LiBi3S5 (space group C2/m)
functional: HSE06 with spin-orbit coupling
signed inversion gap at the HSE06 level (positive if normal, negative if inverted): 1.04 eV
energy gap E_g from HSE06 with spin-orbit interaction: 0.97 eV
topological gap (HSE06): 0.00 eV

rhombohedral As₂Te₂Se (space group R3̄m)
functional: HSE06 with spin-orbit coupling
signed inversion gap at the HSE06 level (positive if normal, negative if inverted): 0.36 eV
energy gap E_g from HSE06 with spin-orbit interaction: 0.36 eV
topological gap (HSE06): 0.00 eV

rhombohedral Ge₂Se₃ (space group R3̄m)
functional: HSE06 with spin-orbit coupling
signed inversion gap at the HSE06 level (positive if normal, negative if inverted): -0.08 eV
energy gap E_g from HSE06 with spin-orbit interaction: 0.00 eV
topological gap (HSE06): 0.00 eV

monoclinic Sc₂GeTe₄ (space group C2/m)
functional: HSE06 with spin-orbit coupling
signed inversion gap at the HSE06 level (positive if normal, negative if inverted): 1.21 eV
energy gap E_g from HSE06 with spin-orbit interaction: 0.59 eV
topological gap (HSE06): 0.00 eV

Zn2SiTe4 (space group I-42m)
functional: HSE06 with spin-orbit coupling
signed inversion gap at the HSE06 level (positive if normal, negative if inverted): 2.05 eV
energy gap E_g from HSE06 with spin-orbit interaction: 1.53 eV
topological gap (HSE06): 0.00 eV

monoclinic SnSe₃ (space group P2₁/m)
functional: HSE06 with spin-orbit coupling
signed inversion gap at the HSE06 level (positive if normal, negative if inverted): 0.33 eV
energy gap E_g from HSE06 with spin-orbit interaction: 0.00 eV
topological gap (HSE06): 0.00 eV

ZnPt3O6 (space group Cmmm)
functional: HSE06 with spin-orbit coupling
signed inversion gap at the HSE06 level (positive if normal, negative if inverted): 1.12 eV
energy gap E_g from HSE06 with spin-orbit interaction: 1.11 eV